Computed values

Calculations on a (10-17)-oriented KScO2 surface in #166 with r²SCAN+rVV10 yield a γ_surf of 0.9 J/m2.
Calculations on the (100) surface of Sr3Al3N5 in P-1 with r²SCAN+rVV10 yield a γ_surf of 1.2 J/m2.
Calculations on a (112)-oriented BaZnBiAs surface in #139 with r²SCAN+rVV10 (remark: perhaps lowered by a distortion) yield a γ_surf of 0.7 J/m2.
With PBEsol, we obtain for a (105)-oriented BaZnBi2 surface in #139 a γ_surf of 0.5 J/m2.
With r2SCAN, we obtain for the (111) surface of ThPt2Zn4 in P42/mnm a γ_surf of 1.4 J/m2.
Calculations on a (100)-oriented NaGaO2 surface in #33 with r2SCAN yield a γ_surf of 1.1 J/m2.
With r2SCAN, we obtain for a (110)-oriented La2Pd5Cu5 surface in #65 a γ_surf of 1.5 J/m2.
Calculations on a (11-20)-oriented Sr3WO6 surface in #148 with r²SCAN+rVV10 yield a γ_surf of 1.1 J/m2.
Calculations on a (10-1)-oriented ordered CuIn0.5Ga0.5TeSe surface in #5 with r²SCAN+rVV10 yield a γ_surf of 0.8 J/m2.
Calculations on the (10-1) surface of monoclinic LiYO2 in P21/c with r2SCAN yield a γ_surf of 0.8 J/m2.
With r2SCAN, we obtain for the (0001) surface of YHf2B6 in P6/mmm a γ_surf of 2.8 J/m2.
With r²SCAN+rVV10, we obtain for a (02-21)-oriented Cs4CaI6 surface in #167 a γ_surf of 0.2 J/m2.
With r2SCAN, we obtain for a (01-1)-oriented Ca7CrV8O16 surface in #1 a γ_surf of 1.0 J/m2.
Calculations on a (110)-oriented BaNi2Al3 surface in #63 (no spin) with r2SCAN yield a γ_surf of 1.0 J/m2.
Calculations on a (100)-oriented CuSi2Sb3 surface in #9 with r2SCAN yield a γ_surf of 0.7 J/m2.
Calculations on a (011)-oriented Pb15TiO17 surface in #25 with r2SCAN (remark: may be polar) yield a γ_surf of 0.2 J/m2.
Calculations on a (01-2)-oriented CuHf15O32 surface in #1 with r2SCAN yield a γ_surf of 1.2 J/m2.
With r2SCAN, we obtain for a (111)-oriented TiRh2Cu surface in #123 a γ_surf of 2.2 J/m2.
With r2SCAN, we obtain for the (101) surface of CoZn3 in I4/mmm a γ_surf of 1.5 J/m2.
With r2SCAN, we obtain for a (11-21)-oriented PrPdCd surface in #189 a γ_surf of 1.0 J/m2.
Calculations on a (100)-oriented Ruddlesden-Popper Ca3Ru2O7 surface with r2SCAN yield a γ_surf of 0.9 J/m2.
With r2SCAN, we obtain for a (0001)-oriented Y2Au2Zn15 surface in #166 a γ_surf of 1.1 J/m2.
Calculations on a (114)-oriented Ni3Pt4Ga surface in #139 with r2SCAN yield a γ_surf of 1.6 J/m2.
With r2SCAN, we obtain for a (111)-oriented Ta4NbGe3 surface in #140 a γ_surf of 2.1 J/m2.